First-principles data

Calculations on calcium hexafluorophosphate (P-4m2) with r2SCAN+rVV10 shifted to the HSE06 gap yield an E<sub>onset</sub> (direct absorption, α = 1/μm) of 10.94 eV, a calculated absorption onset relative to the band gap of 0.60 eV, an E<sub>onset</sub> (direct absorption, α = 10/μm) of 11.32 eV, a direct contribution to the absorption coefficient at 589 nm of 0.00 per μm and a theoretical maximum power conversion efficiency of a 0.5 μm thick solar cell from direct absorption of 0.0 %. With r2SCAN shifted to the HSE06 gap, we obtain for As1 O4 Sb1 (P2<sub>1</sub>/c) an E<sub>onset</sub> (direct absorption, α = 1/μm) of 4.50 eV, a calculated absorption onset relative to the band gap of 0.27 eV, an E<sub>onset</sub> (direct absorption, α = 10/μm) of 4.72 eV, a direct contribution to the absorption coefficient at 589 nm of 0.00 per μm and a theoretical maximum power conversion efficiency of a 0.5 μm thick solar cell from direct absorption of 0.0 %. Calculations on dittmarite-type KMnPO<sub>4</sub>·H<sub>2</sub>O with r2SCAN+U shifted to the HSE06 gap yield an E<sub>onset</sub> (direct absorption, α = 1/μm) of 6.21 eV, a calculated absorption onset relative to the band gap of 1.11 eV, an E<sub>onset</sub> (direct absorption, α = 10/μm) of 7.47 eV, a direct contribution to the absorption coefficient at 589 nm of 0.00 per μm and a theoretical maximum power conversion efficiency of a 0.5 μm thick solar cell from direct absorption of 0.0 %. With r2SCAN shifted to the HSE06 gap, we obtain for B5 K3 O10 Zn1 (P2<sub>1</sub>/c) an E<sub>onset</sub> (direct absorption, α = 1/μm) of 6.33 eV, a calculated absorption onset relative to the band gap of 0.23 eV, an E<sub>onset</sub> (direct absorption, α = 10/μm) of 8.21 eV, a direct contribution to the absorption coefficient at 589 nm of 0.00 per μm and a theoretical maximum power conversion efficiency of a 0.5 μm thick solar cell from direct absorption of 0.0 %. Calculations on C<sub>17</sub>H<sub>18</sub>O<sub>4</sub>S (P2<sub>1</sub>) with r2SCAN+rVV10 shifted to the HSE06 gap yield an E<sub>onset</sub> (direct absorption, α = 1/μm) of 4.84 eV, a calculated absorption onset relative to the band gap of 0.36 eV, an E<sub>onset</sub> (direct absorption, α = 10/μm) of 5.20 eV, a direct contribution to the absorption coefficient at 589 nm of 0.00 per μm and a theoretical maximum power conversion efficiency of a 0.5 μm thick solar cell from direct absorption of 0.0 %. Calculations on La2BiAsO6 (Cmc21) with r2SCAN shifted to the HSE06 gap yield an E<sub>onset</sub> (direct absorption, α = 1/μm) of 4.00 eV, a calculated absorption onset relative to the band gap of 0.52 eV, an E<sub>onset</sub> (direct absorption, α = 10/μm) of 4.63 eV, a direct contribution to the absorption coefficient at 589 nm of 0.00 per μm and a theoretical maximum power conversion efficiency of a 0.5 μm thick solar cell from direct absorption of 0.1 %. With r2SCAN shifted to the HSE06 gap, we obtain for Cr1 Cs1 O4 Tl1 (P2<sub>1</sub>/m) an E<sub>onset</sub> (direct absorption, α = 1/μm) of 3.46 eV, a calculated absorption onset relative to the band gap of 0.01 eV, an E<sub>onset</sub> (direct absorption, α = 10/μm) of 3.91 eV, a direct contribution to the absorption coefficient at 589 nm of 0.00 per μm and a theoretical maximum power conversion efficiency of a 0.5 μm thick solar cell from direct absorption of 1.4 %. Calculations on C<sub>19</sub>H<sub>13</sub>ClO (Pc) with r2SCAN+rVV10 shifted to the HSE06 gap yield an E<sub>onset</sub> (direct absorption, α = 1/μm) of 2.87 eV, a calculated absorption onset relative to the band gap of 0.02 eV, an E<sub>onset</sub> (direct absorption, α = 10/μm) of 2.87 eV, a direct contribution to the absorption coefficient at 589 nm of 0.00 per μm and a theoretical maximum power conversion efficiency of a 0.5 μm thick solar cell from direct absorption of 6.2 %. With r2SCAN+rVV10 shifted to the HSE06 gap, we obtain for cesium guanidinate (Pnma) an E<sub>onset</sub> (direct absorption, α = 1/μm) of 5.67 eV, a calculated absorption onset relative to the band gap of 0.15 eV, an E<sub>onset</sub> (direct absorption, α = 10/μm) of 5.91 eV, a direct contribution to the absorption coefficient at 589 nm of 0.00 per μm and a theoretical maximum power conversion efficiency of a 0.5 μm thick solar cell from direct absorption of 0.0 %. With r2SCAN+rVV10 shifted to the HSE06 gap, we obtain for Bi1 Cl6 Li1 Sn1 (P-31c) an E<sub>onset</sub> (direct absorption, α = 1/μm) of 3.37 eV, a calculated absorption onset relative to the band gap of 0.02 eV, an E<sub>onset</sub> (direct absorption, α = 10/μm) of 3.74 eV, a direct contribution to the absorption coefficient at 589 nm of 0.00 per μm and a theoretical maximum power conversion efficiency of a 0.5 μm thick solar cell from direct absorption of 1.8 %. Calculations on Cs3 In1 O3 (C2/m) with r2SCAN+rVV10 shifted to the HSE06 gap yield an E<sub>onset</sub> (direct absorption, α = 1/μm) of 3.94 eV, a calculated absorption onset relative to the band gap of 0.26 eV, an E<sub>onset</sub> (direct absorption, α = 10/μm) of 4.40 eV, a direct contribution to the absorption coefficient at 589 nm of 0.00 per μm and a theoretical maximum power conversion efficiency of a 0.5 μm thick solar cell from direct absorption of 0.1 %. Calculations on johachidolite CaAlB<sub>3</sub>O<sub>7</sub> with r2SCAN shifted to the HSE06 gap yield an E<sub>onset</sub> (direct absorption, α = 1/μm) of 7.50 eV, a calculated absorption onset relative to the band gap of 0.25 eV, an E<sub>onset</sub> (direct absorption, α = 10/μm) of 9.41 eV, a direct contribution to the absorption coefficient at 589 nm of 0.00 per μm and a theoretical maximum power conversion efficiency of a 0.5 μm thick solar cell from direct absorption of 0.0 %. Calculations on C<sub>9</sub>H<sub>21</sub>P (P-1) with r2SCAN+rVV10 shifted to the HSE06 gap yield an E<sub>onset</sub> (direct absorption, α = 1/μm) of 5.85 eV, a calculated absorption onset relative to the band gap of 0.24 eV, an E<sub>onset</sub> (direct absorption, α = 10/μm) of 5.92 eV, a direct contribution to the absorption coefficient at 589 nm of 0.00 per μm and a theoretical maximum power conversion efficiency of a 0.5 μm thick solar cell from direct absorption of 0.0 %. With r2SCAN shifted to the HSE06 gap with spin–orbit coupling, we obtain for silver tetraiodozincate (Pmn2<sub>1</sub>) an E<sub>onset</sub> (direct absorption, α = 1/μm) of 3.04 eV, a calculated absorption onset relative to the band gap of 0.07 eV, an E<sub>onset</sub> (direct absorption, α = 10/μm) of 4.19 eV, a direct contribution to the absorption coefficient at 589 nm of 0.00 per μm and a theoretical maximum power conversion efficiency of a 0.5 μm thick solar cell from direct absorption of 4.2 %. With r2SCAN+rVV10 shifted to the HSE06 gap, we obtain for Cl6 In2 La1 Tl1 (R3) an E<sub>onset</sub> (direct absorption, α = 1/μm) of 3.93 eV, a calculated absorption onset relative to the band gap of 0.18 eV, an E<sub>onset</sub> (direct absorption, α = 10/μm) of 4.00 eV, a direct contribution to the absorption coefficient at 589 nm of 0.00 per μm and a theoretical maximum power conversion efficiency of a 0.5 μm thick solar cell from direct absorption of 0.1 %. Calculations on Rb2Mo2O7 (P-1) with r2SCAN shifted to the HSE06 gap yield an E<sub>onset</sub> (direct absorption, α = 1/μm) of 4.94 eV, a calculated absorption onset relative to the band gap of 0.00 eV, an E<sub>onset</sub> (direct absorption, α = 10/μm) of 5.19 eV, a direct contribution to the absorption coefficient at 589 nm of 0.00 per μm and a theoretical maximum power conversion efficiency of a 0.5 μm thick solar cell from direct absorption of 0.0 %. Calculations on C14H21NO3 (P21) with r2SCAN+rVV10 shifted to the HSE06 gap yield an E<sub>onset</sub> (direct absorption, α = 1/μm) of 4.60 eV, a calculated absorption onset relative to the band gap of 0.01 eV, an E<sub>onset</sub> (direct absorption, α = 10/μm) of 4.62 eV, a direct contribution to the absorption coefficient at 589 nm of 0.00 per μm and a theoretical maximum power conversion efficiency of a 0.5 μm thick solar cell from direct absorption of 0.0 %. Calculations on Rb5H4At (C2/m) with r2SCAN+rVV10 shifted to the HSE06 gap yield an E<sub>onset</sub> (direct absorption, α = 1/μm) of 4.11 eV, a calculated absorption onset relative to the band gap of 0.20 eV, an E<sub>onset</sub> (direct absorption, α = 10/μm) of 4.32 eV, a direct contribution to the absorption coefficient at 589 nm of 0.00 per μm and a theoretical maximum power conversion efficiency of a 0.5 μm thick solar cell from direct absorption of 0.0 %. With r2SCAN shifted to the HSE06 gap, we obtain for SrCoOSe (P63mc) an E<sub>onset</sub> (direct absorption, α = 1/μm) of 3.22 eV, a calculated absorption onset relative to the band gap of 0.02 eV, an E<sub>onset</sub> (direct absorption, α = 10/μm) of 3.47 eV, a direct contribution to the absorption coefficient at 589 nm of 0.00 per μm and a theoretical maximum power conversion efficiency of a 0.5 μm thick solar cell from direct absorption of 2.7 %. With r2SCAN shifted to the HSE06 gap, we obtain for Li1 Lu1 S3 Sr1 (C2/m) an E<sub>onset</sub> (direct absorption, α = 1/μm) of 3.30 eV, a calculated absorption onset relative to the band gap of 0.64 eV, an E<sub>onset</sub> (direct absorption, α = 10/μm) of 4.08 eV, a direct contribution to the absorption coefficient at 589 nm of 0.00 per μm and a theoretical maximum power conversion efficiency of a 0.5 μm thick solar cell from direct absorption of 2.1 %. With r2SCAN+rVV10 shifted to the HSE06 gap, we obtain for C<sub>8</sub>H<sub>16</sub>N<sub>2</sub>S<sub>4</sub> (P2<sub>1</sub>/c) an E<sub>onset</sub> (direct absorption, α = 1/μm) of 4.35 eV, a calculated absorption onset relative to the band gap of 0.08 eV, an E<sub>onset</sub> (direct absorption, α = 10/μm) of 4.51 eV, a direct contribution to the absorption coefficient at 589 nm of 0.00 per μm and a theoretical maximum power conversion efficiency of a 0.5 μm thick solar cell from direct absorption of 0.0 %. Calculations on Au1 Gd3 O6 (P-1) with r2SCAN shifted to the HSE06 gap yield an E<sub>onset</sub> (direct absorption, α = 1/μm) of 3.66 eV, a calculated absorption onset relative to the band gap of 0.15 eV, an E<sub>onset</sub> (direct absorption, α = 10/μm) of 4.11 eV, a direct contribution to the absorption coefficient at 589 nm of 0.00 per μm and a theoretical maximum power conversion efficiency of a 0.5 μm thick solar cell from direct absorption of 0.7 %. Calculations on ilmenite-type ZnSnO3 (R-3) with r2SCAN shifted to the HSE06 gap yield an E<sub>onset</sub> (direct absorption, α = 1/μm) of 3.82 eV, a calculated absorption onset relative to the band gap of 0.47 eV, an E<sub>onset</sub> (direct absorption, α = 10/μm) of 4.55 eV, a direct contribution to the absorption coefficient at 589 nm of 0.00 per μm and a theoretical maximum power conversion efficiency of a 0.5 μm thick solar cell from direct absorption of 0.4 %. Calculations on TlPbBr3 (R3c) with r2SCAN+rVV10 shifted to the HSE06 gap yield an E<sub>onset</sub> (direct absorption, α = 1/μm) of 3.38 eV, a calculated absorption onset relative to the band gap of 0.04 eV, an E<sub>onset</sub> (direct absorption, α = 10/μm) of 3.71 eV, a direct contribution to the absorption coefficient at 589 nm of 0.00 per μm and a theoretical maximum power conversion efficiency of a 0.5 μm thick solar cell from direct absorption of 1.7 %. Calculations on Ba2 Cr2 Cu1 F14 Mg1 (C2/c) with r2SCAN+U shifted to the HSE06 gap yield an E<sub>onset</sub> (direct absorption, α = 1/μm) of 4.81 eV, a calculated absorption onset relative to the band gap of 0.38 eV, an E<sub>onset</sub> (direct absorption, α = 10/μm) of 5.02 eV, a direct contribution to the absorption coefficient at 589 nm of 0.00 per μm and a theoretical maximum power conversion efficiency of a 0.5 μm thick solar cell from direct absorption of 0.0 %. Calculations on Fr3Sb2Cl9 (P-3m1) with r2SCAN+rVV10 shifted to the HSE06 gap yield an E<sub>onset</sub> (direct absorption, α = 1/μm) of 3.09 eV, a calculated absorption onset relative to the band gap of 0.14 eV, an E<sub>onset</sub> (direct absorption, α = 10/μm) of 3.27 eV, a direct contribution to the absorption coefficient at 589 nm of 0.00 per μm and a theoretical maximum power conversion efficiency of a 0.5 μm thick solar cell from direct absorption of 3.5 %. Calculations on C12H12ClNO5 (P21) with r2SCAN+rVV10 shifted to the HSE06 gap yield an E<sub>onset</sub> (direct absorption, α = 1/μm) of 4.79 eV, a calculated absorption onset relative to the band gap of 0.03 eV, an E<sub>onset</sub> (direct absorption, α = 10/μm) of 4.95 eV, a direct contribution to the absorption coefficient at 589 nm of 0.00 per μm and a theoretical maximum power conversion efficiency of a 0.5 μm thick solar cell from direct absorption of 0.0 %. With r2SCAN shifted to the HSE06 gap, we obtain for K3 O2 S2 V1 (P2<sub>1</sub>/c) an E<sub>onset</sub> (direct absorption, α = 1/μm) of 3.47 eV, a calculated absorption onset relative to the band gap of 0.04 eV, an E<sub>onset</sub> (direct absorption, α = 10/μm) of 3.55 eV, a direct contribution to the absorption coefficient at 589 nm of 0.00 per μm and a theoretical maximum power conversion efficiency of a 0.5 μm thick solar cell from direct absorption of 1.5 %. Calculations on BaIn(BO3)F2 (P63/m) with r2SCAN shifted to the HSE06 gap yield an E<sub>onset</sub> (direct absorption, α = 1/μm) of 6.12 eV, a calculated absorption onset relative to the band gap of 0.58 eV, an E<sub>onset</sub> (direct absorption, α = 10/μm) of 6.71 eV, a direct contribution to the absorption coefficient at 589 nm of 0.00 per μm and a theoretical maximum power conversion efficiency of a 0.5 μm thick solar cell from direct absorption of 0.0 %. With r2SCAN shifted to the HSE06 gap with spin–orbit coupling, we obtain for lead borophosphate (P3<sub>1</sub>21) an E<sub>onset</sub> (direct absorption, α = 1/μm) of 5.53 eV, a calculated absorption onset relative to the band gap of 0.07 eV, an E<sub>onset</sub> (direct absorption, α = 10/μm) of 5.63 eV, a direct contribution to the absorption coefficient at 589 nm of 0.00 per μm and a theoretical maximum power conversion efficiency of a 0.5 μm thick solar cell from direct absorption of 0.0 %. Calculations on Ni1 O10 P2 V2 (P2<sub>1</sub>/c) with r2SCAN+U shifted to the HSE06 gap yield an E<sub>onset</sub> (direct absorption, α = 1/μm) of 3.40 eV, a calculated absorption onset relative to the band gap of 0.03 eV, an E<sub>onset</sub> (direct absorption, α = 10/μm) of 4.74 eV, a direct contribution to the absorption coefficient at 589 nm of 0.00 per μm and a theoretical maximum power conversion efficiency of a 0.5 μm thick solar cell from direct absorption of 1.4 %. Calculations on MnBPO4(OH)2 (P3221) with r2SCAN+U shifted to the HSE06 gap yield an E<sub>onset</sub> (direct absorption, α = 1/μm) of 6.55 eV, a calculated absorption onset relative to the band gap of 0.69 eV, an E<sub>onset</sub> (direct absorption, α = 10/μm) of 8.24 eV, a direct contribution to the absorption coefficient at 589 nm of 0.00 per μm and a theoretical maximum power conversion efficiency of a 0.5 μm thick solar cell from direct absorption of 0.0 %.